With HSE12s, we obtain for Ba4PbSeI2 (space group P2/m) (-3% biaxial strain in the (001) plane) a calculated band gap of 0.00 eV. With HSE06 hybrid DFT, we obtain for TaK3SeTe3 (space group R3m, No. 160) (uniaxial strain ∥ [0001]: +1%, transverse dimensions constant) a calculated band gap of 2.07 eV. With r2SCAN+rVV10, we obtain for TiNi5Cu2 (space group I4/mmm) (+1.6% biaxial strain in the (001) plane) a calculated band gap of 0.00 eV. With r2SCAN+rVV10, we obtain for C6H12N2PdS4 (space group P-1, No. 2) (at 4.5 GPa) a calculated band gap of 2.24 eV. Calculations on NaTaI6 (sodium tantalum iodide) (space group C2/m, No. 12) (under biaxial strain of -1% in the (010) plane) with HSE06+D3 yield a calculated band gap of 1.74 eV. With LDA+SOC, we obtain for InBP2 (space group P3m1, No. 156) (under biaxial strain of +1.5% in the (0001) plane) a calculated band gap of 0.00 eV. Calculations on ordered In0.4Al0.6P (space group R3m, No. 160) (under biaxial strain of +2% in the (0001) plane) with DFT-LDA yield a calculated band gap of 1.16 eV. Calculations on LaPdPtGe2 (space group I-4m2) (on the lattice of CaPdPtGe2) with HSE06 hybrid DFT yield a calculated band gap of 0.00 eV. With r2SCAN+rVV10, we obtain for LaCoSn6 intermetallic (space group P4/mmm, No. 123) (at 1 GPa) a calculated band gap of 0.00 eV. Calculations on C4H8Cl2N8Zn (space group P2_1/c, No. 14) (at 1.5 GPa) with DD-RSH-CAM yield a calculated band gap of 7.74 eV. With HSE06 hybrid DFT, we obtain for BaVO3 (barium vanadium oxide) (space group P2_1/m, No. 11) a calculated band gap of 2.38 eV. Calculations on K2CuAuCl6 (potassium copper gold chloride) (space group I4/mmm, No. 139) (under biaxial strain of +1.5% in the (001) plane) with r2SCAN0 (remark: doubtful: the step to a band edge, which was taken from another method's bands, may not hold here) yield a calculated band gap of 1.80 eV. With HSE06 hybrid DFT, we obtain for PbGe2Si5 (space group Pmm2, No. 25) (at 4 GPa) a calculated band gap of 0.33 eV. With N12, we obtain for Pt2Si3 (platinum silicide) (space group P-4c2, No. 116) a calculated band gap of 0.00 eV. Calculations on Fe2AsI (space group R3m, No. 160) with HSE06 hybrid DFT yield a calculated band gap of 0.00 eV. Calculations on BiInTe3 (space group R3m) with MS-PBEl yield a calculated band gap of 0.00 eV. Calculations on AgSbS2 (space group Pnma, No. 62) (at 3 GPa) with HSE06 hybrid DFT yield a calculated band gap of 2.11 eV. As measured, AgSbS2 (phase not stated) at ambient pressure has a band gap of 1.73 eV. Calculations on ordered PtGe0.5Sn0.5 (space group Amm2, No. 38) with r2SCAN+SOC yield a calculated band gap of 0.00 eV. With HSE06 hybrid DFT, we obtain for Pd2CuSn4 intermetallic (space group R-3m, No. 166) (under biaxial strain of +2% in the (11-20) plane) a calculated band gap of 0.00 eV. With rev-vdW-DF2, we obtain for CuLaGeI (space group R-3m, No. 166) a calculated band gap of 0.00 eV. Calculations on TiS2 (titanium sulfide) (space group C2/m, No. 12) with HSE06 hybrid DFT yield a calculated band gap of 1.08 eV. In experiments on TiS2 (C6 (CdI2 type), P-3m1), the optical gap is 0.7 eV (298 K, near-stoichiometric, slightly Ti-rich). With r2SCAN meta-GGA, we obtain for ordered In0.25Al0.75P0.25As0.75 (space group Pmm2, No. 25) (-2.4% uniaxial deformation along [001]) a calculated band gap of 1.64 eV. Calculations on C14H14N4Se4 (space group P-1, No. 2) with vdW-DF3-opt2 (remark: doubtful: the gap is so narrow that the bands may be crossed or inverted) yield a calculated band gap of 0.03 eV. Calculations on HfSiO4 (space group Cmmm, No. 65) (under biaxial strain of +1.2% in the (010) plane) with r2SCAN meta-GGA yield a calculated band gap of 2.40 eV. When unstrained HfSiO4 (amorphous) is measured, the band gap is 6.0 eV. Calculations on Cs2WF5 (space group P4/mmm) with DFT-LDA (remark: doubtful: a missing or small moment may come from starting with too little spin, or none) yield a calculated band gap of 0.00 eV. With sX-LDA, we obtain for InSbSe2 (space group C2/m, No. 12) a calculated band gap of 0.48 eV. Calculations on Nb5AlC2 (niobium aluminum carbide) (space group P-6m2, No. 187) with HSE06 hybrid DFT yield a calculated band gap of 0.00 eV. Calculations on Ni2AgSn (space group Ama2) (at 4 GPa) with HSE06 hybrid DFT yield a calculated band gap of 0.00 eV. With PBEsol+DMFT, we obtain for HfTiVS6 (space group P3m1) a calculated band gap of 0.00 eV. Calculations on ZrTaNb6 intermetallic (space group Amm2, No. 38) ([001]–[010] shear strain: +2.4%) with TASK yield a calculated band gap of 0.00 eV. Calculations on Li14P2N6O3 (space group P-3, No. 147) (under biaxial strain of -2.4% in the (0001) plane) with HSE06@PBE yield a calculated band gap of 5.26 eV. Calculations on ordered Zr0.5Ti1.5B (space group P-1, No. 2) (under biaxial strain of -0.75% in the (100) plane) with HSE06 hybrid DFT yield a calculated band gap of 0.00 eV.